DFT results

According to PBEsol, MnFe2Ni (P4/mmm) (remark: doubtful) has an orbital moment m_orb of the most strongly magnetic element of 0.044 μ_B. At the r2SCAN level, FeScC2 (Amm2) (+0.8% biaxial strain in the (001) plane) (remark: doubtful) shows an orbital moment m_orb of the most strongly magnetic element of 0.044 μ_B, a total energy per atom referenced to zero strain of 1.098 meV per atom and an avg. in-plane stress (+ = tension) of 2.088 GPa.